formula & space group & theory & E$_{form}$ [eV atom⁻¹] & observed \\
\hline
CdBaSbF & P4/nmm, No. 129 & r2SCAN+rVV10 & -2.0 & - \\
Sn$_6$PdSr$_2$ & Cmce, No. 64 & r²SCAN & -0.5 & - \\
YF$_3$ & P-3c1, No. 165 & r²SCAN & -4.5 & YF3 (Pnma): formation enthalpy = -1718.8 kJ/mol (298 K) \\
SrBa$_2$O$_3$ & P-3m1, No. 164 & r²SCAN & -2.8 & - \\